According to r2SCAN on r2SCAN+rVV10 geometries, an F atom (bonded to Si, and to Ti of the surface; one of 2 alike) of intact adsorbed SiF4 on clean anatase TiO2(101) surface (coverage 0.86 per nm²) (remark: at best metastable, as a reacted form is lower) has a Bader charge of F (ground state) of -0.81 e, a Bader charge of F (with the core hole, counting its charge) of -0.03 e and an adsorbate's gain of Bader electrons with the core hole (which overstates the charge transfer) of 0.17.
According to r2SCAN on r2SCAN+rVV10 geometries, an F atom (in F6W; bonded to W; one of 4 alike) of reacted WF6 (turned into F6OW (with O from the slab, on Al)) on OH/H-terminated AlN(10-10) (one OH on each top-layer Al, one H on each top-layer N) (coverage 1.08 per nm²) (remark: the surface is metastable, as it has a lower form; other products may be lower) has a Bader charge of F (ground state) of -0.61 e, a Bader charge of F (with the core hole, counting its charge) of 0.05 e, an adsorbate's gain of Bader electrons with the core hole (which overstates the charge transfer) of 0.19 and a range of the initial-state F 1s shifts over the like atoms (highest less lowest) of 0.44 eV.
At the r²SCAN level, F bound to the Ni vacancy in Ni2Al3 (space group P-3m1, #164) (F next to 2 Al) shows a Bader charge of F of -1.01 e and a Bader volume of F of 12.3 Å³.
At the r²SCAN level, fluorine diffusing interstitially in TiC (space group Fm-3m, #225) (at rest F takes a site of C and pushes that atom out, at the highest saddle for diffusion in three dimensions, F next to 1 C and 3 Ti, host C displaced off the lattice sites) shows a Bader charge of F of -0.76 e and a Bader volume of F of 7.8 Å³.